First-principles data

r²SCAN+rVV10 gives a sheet of Mo2SeTe3 (space group Pmn21) (1 layer) (remark: doubtful) an electron affinity of 3.7 eV.